{"compound": "Hf2Ag2ZnF14 (hafnium silver zinc fluoride)", "space_group": "C2/m, monoclinic", "method": "mBEEF", "remark": "doubtful: it includes the strain energy of another functional's geometry", "formation enthalpy [eV atom⁻¹]": -3.0}
{"compound": "RbY2TlSe4 (rubidium yttrium thallium selenide)", "space_group": "P-6m2, hexagonal", "method": "PET-OMAD-S (machine-learned potential)", "formation enthalpy [eV atom⁻¹]": -1.6}
{"compound": "intermetallic Fe7Ru3PdNi3", "space_group": "P4mm, tetragonal", "method": "PET-OMat-S (machine-learned potential)", "formation enthalpy [eV atom⁻¹]": 0.1}
{"compound": "Cu2ZnTiS2Se2", "space_group": "Aem2, orthorhombic", "method": "DFT (LDA)", "remark": "doubtful: it includes the strain energy of another functional's geometry", "formation enthalpy [eV atom⁻¹]": -0.7}
{"compound": "intermetallic MoIr3", "space_group": "Cmcm, orthorhombic", "method": "DFT (LDA)", "remark": "doubtful: it includes the strain energy of another functional's geometry", "formation enthalpy [eV atom⁻¹]": -0.4}
{"compound": "Mn4Pt5", "space_group": "I4/mmm", "method": "DFT (PBEsol)", "remark": "not the ground state", "formation enthalpy [eV atom⁻¹]": -0.2}
{"compound": "In4SeS3", "space_group": "Cm, monoclinic", "method": "PET-MAD-S 1.6+D3(BJ) (machine-learned potential)", "formation enthalpy [eV atom⁻¹]": -0.7}
{"compound": "SrPtO3 (strontium platinum oxide)", "space_group": "Imma, orthorhombic", "method": "BLYP", "remark": "doubtful: it includes the strain energy of another functional's geometry", "formation enthalpy [eV atom⁻¹]": -1.7}